First-principles data

Calculations on the reaction RhCl(CO)2* + SiH3* → Rh(CO)2* + SiH3Cl* on Si-terminated MnP-type RhSi(011) (axes b < a < c) with rev-vdW-DF2 (remark: this method puts whole depositions too far uphill) yield a reaction energy with each species adsorbed separately of 0.50 eV.
With r²SCAN+rVV10, we obtain for the reaction OH* + Hthd → thd* + H2O (Hthd = 2,2,6,6-tetramethyl-3,5-heptanedione (enol)) on amorphous HfO2 with 6.7 OH per nm² (2.39 nm² cell) (remark: not checked against measurements; one patch of a glass that a learned potential made) an energy change of reaction from isolated reactants to adsorbed products of -1.51 eV.
With optB88-vdW//r²SCAN+rVV10, we obtain for the reaction OH* + aniline → NHPh* + H2O on TiN(111), with a full layer of O in the places of the next N, and H on one O in three (0.93 nm² cell) (remark: not checked against measurements) an energy change of reaction from isolated reactants to adsorbed products of 0.51 eV, a reaction energy from the separated reactants to the separated products of 1.18 eV and a reaction energy for desorption of the gaseous product of 0.67 eV.
Calculations on the reaction cyclo[CH(SiH3)CHCHCHCH]* → (Cp)* + SiH3* on Si-terminated PtSi(011) (axes b < a < c) with optB88-vdW//rev-vdW-DF2 (remark: not checked against measurements) yield a reaction energy with each species adsorbed separately of -0.02 eV.
With optB88-vdW//rev-vdW-DF2, we obtain for the reaction Ru(hfac)* + O* → Ru* + CF3C(O)2CHC(CF3)O* on Ru(0001) (hfac: hexafluoroacetylacetonate) (remark: this method puts whole depositions too far uphill) a reaction energy with each species adsorbed separately of 1.06 eV.
With optB88-vdW//rev-vdW-DF2, we obtain for H atom transfer from adsorbed SiH2N(CH3)2 to the Si-terminated NiSi2(111) surface, leaving SiHN(CH3)2* (remark: not checked against measurements) a reaction energy with each species adsorbed separately of -0.06 eV.
Calculations on the conversion of adsorbed TiF4 and adsorbed SiH3 into adsorbed TiF3 and adsorbed SiH3F on Si-terminated C54-TiSi2(111) with optB88-vdW//rev-vdW-DF2 (remark: this method puts whole depositions too far uphill) yield a reaction energy with each species adsorbed separately of -0.17 eV.
With RPBE//rev-vdW-DF2, we obtain for the surface reaction Ir(CH2CHCH2)(CO)3_ads → Ir(CH2CCH2)(CO)3_ads + H_ads on single-crystal Ir(111) (remark: this method puts whole depositions too far uphill; a bond is so stretched that an adsorbate may be little more than its pieces; a ligand is bound by another atom than usual) a reaction energy with each species adsorbed separately of -0.18 eV.
Calculations on the reaction CH2CO* → CH2* + CO* on Mo(110) with rev-vdW-DF2 (remark: not checked against measurements) yield a reaction energy with each species adsorbed separately of -0.02 eV.
With rev-vdW-DF2, we obtain for CH4_ad → CH3_ad + H_ad on IrSi (011) (Si-terminated, axes b < a < c) (remark: not checked against measurements) a reaction energy with each species adsorbed separately of -0.45 eV.
Calculations on the surface reaction CH3CHOH_ads → CH2CHOH_ads + H_ads on single-crystal W(110) with r²SCAN+rVV10//rev-vdW-DF2 (remark: not checked against measurements) yield a reaction energy with each species adsorbed separately of -0.84 eV.
With optB88-vdW//r²SCAN+rVV10, we obtain for the reaction Zr(NMe2)4 → C8H23N4Zr* + H* (by C-H scission; Zr(NMe2)4 = tetrakis(dimethylamido)zirconium) at a full inhibitor layer of butanethiol (bound by BuSH → C4H9S* + ½ H2; 6.1 per nm²), less one molecule per cell, on bare Cu(111) (1.48 nm² cell) (remark: not checked against measurements; a product has no bond to the surface, and might desorb) an energy change of reaction from isolated reactants to adsorbed products of 0.45 eV.
With rev-vdW-DF2//r²SCAN+rVV10, we obtain for the etch step (*Si)2SiBr2 + Br(g) → (*Si)SiBr3 + *Si• (Br• breaking the Si-Si back bond; once the site has reacted with 1 HBr) on Si(111) terminated with one H per outermost Si atom (lateral cell area of 1.15 nm²) (remark: not checked against measurements; the path was followed in a higher electronic state; without the halogen atom's spin-orbit coupling) a reaction energy ΔEr from the isolated reactants to the product of -1.12 eV.
With HSE06-D3(BJ)//r²SCAN+rVV10, we obtain for the reaction [C2H3O2]* + Mo(NtBu)2(NMe2)2 → NMe2* + [C2H3O2]Mo(NtBu)2(NMe2) (Mo(NtBu)2(NMe2)2 = bis(tert-butylimido)bis(dimethylamido)molybdenum) at a full inhibitor layer of acetic acid (bound by AcOH + NH2* → C2H3O2* + NH3; 4.3 per nm²) on amorphous Si3N4 with surface densities of 4.3 NH2 and 4.3 NH per nm² (lateral cell area: 1.16 nm²) (remark: not checked against measurements; its edge-sharing tetrahedra may be unusually reactive; one patch of a glass that a learned potential made; other bonds change too; the slab has a lower form) an energy change of reaction from isolated reactants to adsorbed products of 0.47 eV and a reaction energy from the separated reactants to the separated products of 1.37 eV.
With rev-vdW-DF2, we obtain for the Al–I bond-breaking step Al[MeC(NMe)2]I2* → Al[MeC(NMe)2]I* + I* on Al3Sc(111) (mixed Al/Sc termination) (Me-amd: N,N'-dimethylacetamidinate) (remark: this method puts whole depositions too far uphill; an adsorbate has partly split) a reaction energy with each species adsorbed separately of -0.18 eV.
Calculations on the reaction AlH(N(CH3)2)* → Al(N(CH3)2)* + H* on Al-terminated Al3Ta(110) with RPBE//rev-vdW-DF2 (remark: this method puts whole depositions too far uphill) yield a reaction energy with each species adsorbed separately of 0.75 eV.
Calculations on the reaction MoO2(HCl)N* → MoO2N* + HCl* on Mo/N-terminated β-Mo2N(001) with r²SCAN+rVV10//rev-vdW-DF2 (remark: this method puts whole depositions too far uphill) yield a reaction energy with each species adsorbed separately of -0.13 eV.
Calculations on N atom transfer from adsorbed CCN to the Si-terminated Mo3Si(110) surface, leaving C2* with RPBE//rev-vdW-DF2 (remark: not checked against measurements) yield a reaction energy with each species adsorbed separately of 0.16 eV.
With r²SCAN+rVV10//rev-vdW-DF2, we obtain for the reaction Ni(CO)4* → Ni(CO)3* + CO* on Ni/Si-terminated NiSi(010) (axes b < a < c) (remark: this method puts whole depositions too far uphill) a reaction energy with each species adsorbed separately of -0.78 eV.
Calculations on the etch step (*Cl)2(*O)(*OH)TiCl2 → the surface without it + TiCl4(g) (TiCl4 leaving; once the site has reacted with 4 HCl) on bare anatase TiO2 (101) slab (lateral cell area of 1.16 nm²) with rev-vdW-DF2//r²SCAN+rVV10 (remark: not checked against measurements) yield a reaction energy to the separated products of 1.38 eV, a surface reaction energy before product desorption of 0.88 eV and a desorption energy of the gaseous reaction product of 0.50 eV.
Calculations on scission of surface-bound CHC into surface-bound CH and a carbon adatom on the Al termination of RuAl(100) with RPBE//rev-vdW-DF2 (remark: not checked against measurements) yield a reaction energy with each species adsorbed separately of 0.83 eV.
Calculations on the etch step *PtF3 + *F → PtF4(g) (the Pt is an adatom, and takes F from the terrace) on Pt(111) with a terrace F coverage of 3.7 nm⁻² (lateral cell area of 1.07 nm²) with rev-vdW-DF2//r²SCAN+rVV10 (remark: not checked against measurements) yield a surface reaction energy before product desorption of 0.03 eV and a ΔEr to the lowest-energy adsorbed product found of -0.21 eV.
Calculations on the reaction MoOCl4 → MoOCl4* (with its Mo=O added across a bond of the surface's Si, which opens) on dried amorphous SiO2 with 1.4 × 10¹⁴ free OH/cm² and strained, exposed surface Si (lateral cell area: 1.45 nm²) with r²SCAN+rVV10 (remark: not checked against measurements; one patch of a glass that a learned potential made; the slab has a lower form) yield an energy change of reaction from isolated reactants to adsorbed products of -1.56 eV.
Calculations on the reaction Ta(NH2)Cp(CO)* → Ta(NH2)(Cp)* + CO* on N-terminated ε-TaN(10-11) with RPBE//rev-vdW-DF2 (remark: this method puts whole depositions too far uphill) yield a reaction energy with each species adsorbed separately of 1.04 eV.